DFT results

Q: What does r²SCAN + Boltzmann transport with a constant mean free path give for NaPd<sub>3</sub>Si<sub>2</sub> (Imm2) (r2SCAN structure, axes c < a < b) (remark: not checked against measurements)?
A: The transverse orbital magnetoresistance Δρ/ρ (averaged over three axes, with field times mean free path at 100 T nm) is 1.9 %, the transverse orbital magnetoresistance Δρ/ρ (averaged over three axes, with field times mean free path at 1000 T nm) is 58 %, the longitudinal orbital magnetoresistance Δρ/ρ (averaged over three axes, with field times mean free path at 100 T nm) is 0.72 % and the longitudinal orbital magnetoresistance Δρ/ρ (averaged over three axes, with field times mean free path at 1000 T nm) is 13 %.

Q: What does r²SCAN + Boltzmann transport with a constant mean free path give for C15 Laves phase BaPd2 (Fd-3m) (r2SCAN structure) (remark: not checked against measurements)?
A: The transverse orbital magnetoresistance Δρ/ρ (averaged over three axes, with field times mean free path at 100 T nm) is 2.4 %, the transverse orbital magnetoresistance Δρ/ρ (averaged over three axes, with field times mean free path at 1000 T nm) is 120 %, the longitudinal orbital magnetoresistance Δρ/ρ (averaged over three axes, with field times mean free path at 100 T nm) is 0.41 % and the longitudinal orbital magnetoresistance Δρ/ρ (averaged over three axes, with field times mean free path at 1000 T nm) is 6.4 %.

Q: What does r²SCAN + Boltzmann transport with a constant mean free path give for Pt<sub>3</sub>Bi<sub>2</sub>Se<sub>2</sub> (I2<sub>1</sub>3) (r2SCAN structure) (remark: not checked against measurements)?
A: The transverse orbital magnetoresistance Δρ/ρ (averaged over three axes, with field times mean free path at 100 T nm) is 1.2 %, the transverse orbital magnetoresistance Δρ/ρ (averaged over three axes, with field times mean free path at 1000 T nm) is 56 %, the longitudinal orbital magnetoresistance Δρ/ρ (averaged over three axes, with field times mean free path at 100 T nm) is 0.63 % and the longitudinal orbital magnetoresistance Δρ/ρ (averaged over three axes, with field times mean free path at 1000 T nm) is 19 %.

Task: estimate the PBEsol + Boltzmann transport with a constant mean free path result for La4Rh3 (I-43d) (r2SCAN structure) (remark: not checked against measurements).
Answer: transverse orbital magnetoresistance Δρ/ρ (averaged over three axes, with field times mean free path at 100 T nm) 2.7 %, transverse orbital magnetoresistance Δρ/ρ (averaged over three axes, with field times mean free path at 1000 T nm) 62 %, longitudinal orbital magnetoresistance Δρ/ρ (averaged over three axes, with field times mean free path at 100 T nm) 1.5 % and longitudinal orbital magnetoresistance Δρ/ρ (averaged over three axes, with field times mean free path at 1000 T nm) 15 %